Simulation summary

DFT (r2SCAN) gives a substitutional Y impurity at the B site in c-boron arsenide (charge q = 0, off-site relaxation of Y, quasi-interstitial beside the vacant site) a distance from Y to As (the 3 nearest As among the neighbors of Y and of its starting site) of 2.50 Å, a stretching force constant between Y and As (the 3 nearest As among the neighbors of Y and of its starting site) of 14.1 eV/Å², a distance from Y to B (the 3 nearest B among the neighbors of Y and of its starting site) of 2.71 Å, a stretching force constant between Y and B (the 3 nearest B among the neighbors of Y and of its starting site) of 2.3 eV/Å², a distance from Y to As (the 4th nearest As among the neighbors of Y and of its starting site) of 2.93 Å and a stretching force constant between Y and As (the 4th nearest As among the neighbors of Y and of its starting site) of 3.4 eV/Å².